DFT results

LDA run on Sc-V compound ScV₂ in I4/mmm, (110) face, film thickness 4.5 Å (remark: doubtful: it includes the strain energy of another functional's geometry) finished: surface formation energy = 2.00 J/m²
PBEsol+U run on ordered Hg₀.₄Zn₀.₆Se₀.₄Te₀.₆ in R3m, (11-20) face, film thickness 6.5 Å (remark: doubtful: it includes the strain energy of another functional's geometry) finished: surface formation energy = 0.30 J/m²
HISS run on Ta5Ru3 in P4/mmm, (110) surface, 11.2 Å film (remark: doubtful: it includes the strain energy of another functional's geometry) finished: surface formation energy = 2.70 J/m²
PET-OMat-S (machine-learned potential) run on V-Ru compound VRu₃ in Pm-3m, (111) face, film thickness 6.5 Å finished: surface formation energy = 2.21 J/m²
MACE-MPA-0 (machine-learned potential) run on V-Mo compound V₃Mo in Fm-3m, (110) face, film thickness 4.2 Å finished: surface formation energy = 2.41 J/m²
optPBE-vdW run on rock salt CeSb, (001) face, film thickness 12.5 Å (remark: doubtful: it includes the strain energy of another functional's geometry) finished: surface formation energy = 0.68 J/m²
HSE06 run on Co4Pt5Zn in P4/mmm, (110) surface, 3.8 Å film (remark: doubtful: it includes the strain energy of another functional's geometry) finished: surface formation energy = 1.89 J/m²
N12 run on cadmium selenide CdSe in P4₂/mnm, (001) face, film thickness 10.8 Å (remark: doubtful: it includes the strain energy of another functional's geometry) finished: surface formation energy = 0.24 J/m²